{"compound": "pristine surface of amorphous HfO₂", "system": "surface O atom (bonded to 3 Hf, and to Hf of the adsorbate; 1.2 Å below the adsorbate-free surface's top heavy atom) beside reacted HfCl4 (split into Cl3Hf (on Hf and O) and Cl (on Hf)), θ = 0.84 nm⁻²", "method": "r2SCAN on r2SCAN+rVV10 geometries", "remark": "one small patch, and a learned potential made the glass; other products may be lower", "O Bader charge (ground state) [e]": -1.37, "QTAIM charge of O in the presence of the core hole, including the hole's charge [e]": -0.84}